polar Pca2₁ Hf0.5Zr0.5O2 containing Ca on 6.25% of cation sites together with compensating O-site vacancies on 3.12% of O sites, film orientation (111), biaxial strain -2%, alloy model: one Hf15Zr15Ca2O62 SQS, domain state: single, tensor axes: 1 = long axis, 3 = P direction from the fluorite reference | DFT-PBEsol (remark: not checked against measurements) | stiffness coefficient C11 378 GPa | stiffness coefficient C22 365 GPa | stiffness coefficient C33 366 GPa | stiffness coefficient C23 129 GPa | stiffness coefficient C13 136 GPa | stiffness coefficient C12 165 GPa
reduced-density amorphous InGaZnO4 (ρ = 4.75 g cm⁻³), O atom (neighbours Zn at 1.90 Å (which has 4 O), In at 2.03 Å (4 O), In at 2.05 Å (5 O); 2.44 Å from the defect) at an O vacancy (charge +1; the missing O was bonded to 3 In; nearest metals In at 2.2 Å, In at 2.3 Å, In at 3.0 Å, Zn at 3.2 Å and In at 3.7 Å) | LAK on r²SCAN geometries (remark: not checked against measurements; a learned potential made the glass; this form is never the stable one in HSE06) | contact hyperfine parameter for O-17 -78.9 MHz | ¹⁷O HFC tensor principal value of least magnitude -70.6 MHz | ¹⁷O hyperfine tensor eigenvalue of second-largest magnitude -71.5 MHz | largest-magnitude principal component of the oxygen-17 hyperfine interaction -94.7 MHz
Au4 Ca3 (R-3), cell and coordinates from the r²SCAN meta-GGA | r²SCAN + SOC | ballistic conductance per unit area across the (0001) plane 0.300 ×10¹⁵ S/m² | ballistic conductance per unit area across the (10-10) plane 0.259 ×10¹⁵ S/m² | ballistic conductance per unit area across the (11-20) plane 0.260 ×10¹⁵ S/m² | ballistic conductance per unit area across the (10-11) plane 0.297 ×10¹⁵ S/m²
surface dissociation step CH3CCH* + * → CH3CC* + H* on Al/Ni-terminated NiAl(110) | rev-vdW-DF2 (remark: this method missed its lab check) | ETS − EIS, with the adsorbed reactant as initial state 1.33 eV | transition-state energy referenced to the vapour-phase reactant -0.67 eV
the reaction Ir(EtCp)(chd)* → Ir(cyclo[C(CHCH3)CHCHCHCH])(chd)* + H* on Ir(211), chd: 1,3-cyclohexadiene | harmonic transition-state theory on r²SCAN+rVV10//rev-vdW-DF2 (remark: the same calculation in rev-vdW-DF2 missed its lab check on barriers; the saddle is mainly another motion than the bond's breaking) | base-10 logarithm of the forward reaction rate constant in s⁻¹ at 200 °C 9.9 | base-10 logarithm of the forward reaction rate constant in s⁻¹ at 300 °C 10.3 | base-10 logarithm of the forward reaction rate constant in s⁻¹ at 400 °C 10.6 | 300 °C reverse rate constant per site at unit coverages, log10(k/s⁻¹) -2.1 | base-10 logarithm of the reactive sticking coefficient at 300 °C 0.0
PdCd (P4/mmm) | DFT-r2SCAN (remark: not checked against measurements) | square of the intraband plasma energy along the a axis 39.9 eV² | cc component of the squared intraband plasma frequency, (ħω_p,cc)² 74.4 eV²
the reaction CHNH2* → NH2* + CH* on Si-terminated NiSi2(111) | rev-vdW-DF2 (remark: not checked against measurements) | ΔEr (each adsorbed species calculated separately) -0.37 eV
benzotriazole adsorbed on bare Mo(110), molecular adsorbate, areal density 0.89 nm⁻² | rev-vdW-DF2 | shortest bond from adsorbate C to surface Mo 2.20 Å
pair of neutral Ir and Bi atoms in vacuum, lowest state found, referenced to the free atoms | scalar-relativistic PBE0 (remark: not checked against measurements; lacks spin-orbit coupling, which matters here) | interaction energy at a separation of 1.2 Å 160.0 eV | interaction energy at a separation of 1.3 Å 104.1 eV | interaction energy at a separation of 1.4 Å 67.34 eV | interaction energy at a separation of 1.5 Å 42.48 eV | interaction energy at a separation of 1.6 Å 25.80 eV | interaction energy at a separation of 1.8 Å 7.796 eV
NH adsorbed on Sc/Si-terminated ScSi(010) (axes c < a < b) | rev-vdW-DF2 (remark: the program warned about an electronic state) | shortest N–Si bond length between adsorbate and surface 1.86 Å | shortest N–Sc bond length between adsorbate and surface 2.16 Å | N–H bond distance in the adsorbate 1.03 Å
the aqueous cleavage of the Sn-O bond of Sn(OH)3-OSn(OH)3 (a cluster model of SnO2) by NH3, 3 further explicit waters, etchant at 1 mol/L, a path on which the metal first binds the new group | ωB97M-V/SMD//B3LYP-D4 (remark: this method missed its lab check; includes the metal's uptake of water; the metal may hold too few waters; forms with a further bridge, which can be much lower, were left out) | Eel(reactant complex) − Eel(separated reactants) -185.0 kJ mol⁻¹ | Eel(TS1, Sn-N formation) − Eel(separated reactants) -137.2 kJ mol⁻¹ | INT electronic energy vs. separated reactants (non-water ligand added to metal, target bond unbroken) -203.6 kJ mol⁻¹ | electronic energy of TS2 (Sn-O bond cleavage) relative to the separated reactants -153.1 kJ mol⁻¹ | electronic energy of the post-reaction complex with respect to the separated reactants -157.3 kJ mol⁻¹
cubic aluminium phosphide, Mo dopant on an Al site (Mo_Al), q = +1, S = 2/2, without phonon–carrier scattering, n_def = 1×10²⁰ cm⁻³ | HSE06 (partly with r²SCAN force constants) + T-matrix and Boltzmann transport (remark: the same calculation in r2SCAN missed its lab check on dopants that give free carriers; the defect's scattering is probably a little low; leaves out scattering by the defect's spin or reorientation) | phonon thermal conductivity at 300 K with defect-induced force-constant changes but no mass difference 80.3 W/mK
gaseous Cu(acac)(NH3), name: (acetylacetonato)(ammine)copper | ωB97M-V without VV10//ωB97X-D3(BJ) | dipole moment μ 3.90 D
gas-phase electron-impact dissociative ionization e + Al(SiH3)2 → Al(SiH3)⁺ + SiH3 + 2e | B2GP-PLYP-D3(BJ)//ωB97X-D3(BJ) (remark: not checked against measurements) | thermodynamic threshold energy at 0 K 8.95 eV
elementary step cyclo[CH(O)CHCHCHCH]* + O* -> cyclo[CCH(O)CHCHCH]* + OH* on the Ru(10-15) surface | harmonic transition-state theory on optB88-vdW//rev-vdW-DF2 (remark: the same calculation in rev-vdW-DF2 missed its lab check on barriers) | lg(kf/s⁻¹) at 200 °C, site-normalised, unit coverages -3.6 | lg(kf/s⁻¹) at 300 °C, site-normalised, unit coverages -0.6 | lg(kf/s⁻¹) at 400 °C, site-normalised, unit coverages 1.4 | 300 °C reverse rate constant per site at unit coverages, log10(k/s⁻¹) 2.1
bare monoclinic-phase HfO2 (-111) substrate, C atom (in C4H12NSi; bonded to 3 H and Si; one of 2 alike) of reacted SiMe2(NMe2)2 (split into C4H12NSi (on Hf and O) and C2H6N (on Hf)), at a coverage of 0.76/nm² | HSE06 ΔSCF on r²SCAN+rVV10 geometries (remark: its lab check passed, but had no case like this; other products may be lower) | C 1s XPS peak position on a binding-energy scale zeroed at the adsorbate-free surface's vacuum level and calibrated with one measured line 289.94 eV